single Cu adatom on Si(100)-(2×1), with one OH and one H on each dimer, and every OH on the same side of the row, unreacted with the surface | r²SCAN+rVV10 (remark: this method missed its lab check; an atom lies within the surface) | adatom binding energy E_b, free-atom reference (positive = bound): 2.33 eV
single Rh adatom on α-cristobalite SiO2(101) with 4.9 F per nm², unreacted with the surface | rev-vdW-DF2 (remark: the same calculation in r2SCAN+rVV10 missed its lab check; an atom lies within the surface) | adatom binding energy E_b, free-atom reference (positive = bound): 0.99 eV